ordered ZrS$_{1.5}$Se$_{0.5}$, two-dimensional (2D) nanosheet, cell parameters taken from Sn$_{2}$S$_{3}$Se
functional: LDA
electron affinity: 5.5 eV

Li$_{4}$PbSe$_{2}$I$_{2}$ (P4/mmm)
functional: PBEsol
Debye temperature from elastic wave velocities: 176.2 K

Mo3 Re1 S4 Se4 (Pm), -1.2% biaxial strain in the (001) plane
functional: r2SCAN+D3(BJ)
largest Mo–ligand distance in the first coordination shell: 2.565 angstrom
out-of-plane strain normal to (001): 0.659 %

MoAl$_{2}$B$_{2}$ (Imm2)
functional: PBEsol
formation energy: 0.0 eV/atom